Ba8HfSn7O24 (Pm-3m) by r²SCAN => mh* along the heaviest direction 2.02 m0, energy separation between the highest and second-highest valence bands at the VBM k-point 0.00 eV, closest approach in energy of the next band to the lowest conduction band in the vicinity of the CBM 2.73 eV, minimum energy spacing between the highest and second-highest valence bands near the band edge 0.00 eV, energy of the lowest opposite-spin conduction state above the conduction band minimum 0.00 eV, splitting between the spin-up and spin-down valence band maxima 0.00 eV
barium tin sulfide (BaSnS2) (Cc, monoclinic) by r2SCAN+rVV10 => ΔEf -1.51 eV atom⁻¹
NiAs-type barium monoxide (P6_3/mmc, hexagonal) by mBJ => calculated difference between the lowest direct gap and the fundamental band gap in mBJ 0.03 eV
Y3C3SCl (C2/m, monoclinic) by r2SCAN+rVV10 => mean atomic volume 17.9 Å³/atom
intermetallic AuGa8 (I4/mmm, tetragonal) by GGA-PBEsol => density 8.00 g/cc, electronic density of states at the Fermi level N(EF) 0.37 per eV per atom
sodium scandium selenide (NaSc4Se5) (R3m, rhombohedral) by r2SCAN+rVV10 => width of the transparency window above the lowest plasmon 0.00 eV, energy width of the hyperbolic regime 0.06 eV, metric chroma (C*) 19, lightness index L* 40, a* (redness/greenness) 6, CIE b* -18
Ba3Zn2As2O2 (R-3m, rhombohedral) by derived from G0W0 from r2SCAN (with r2SCAN's spin-orbit coupling added) => calculated absolute deviation of the G0W0 bandgap with spin-orbit coupling from 1.7 eV 0.65 eV
BaS2 (C2/c) by r²SCAN => electron density-of-states effective mass 2.33 m0, electron effective mass in the lightest direction 0.23 m0, effective electron mass mn* in the direction of largest mass 7.68 m0, energy separation to the next conduction band at the CBM 0.20 eV, hole density-of-states effective mass 4.95 m0, mh* along the lightest direction 1.03 m0
Si2P4O3F2 (P2_1, monoclinic) by HSE => calculated band-gap energy 1.19 eV
Th2AsO5F (P-1, triclinic) by r2SCAN+rVV10 => mean atomic volume 15.7 Å³/atom
TaOCl2 (C2/m) by HSE => ΔEf -1.99 eV atom⁻¹ [measured: TaOCl2 (phase not stated): formation enthalpy = -188 kcal/mol (298 K)]
Zn4PTe2I (I-4) by Pollmann-Büttner model on r2SCAN, with the ions' screening => direct-exciton EB with ionic screening included 0.0129 eV, direct exciton radius aX (lattice polarisation included) 49.8 Å